Computed values

cubic BIr6Y2 (space group Fm-3m, #225), +1% equibiaxial strain in (001) by DFT-PBEsol => density of states within about 0.2 eV of the Fermi level 0.462 states/eV per atom, energy relative to the unstrained cell 3.794 meV/atom, mean in-plane stress, positive in tension 3.946 GPa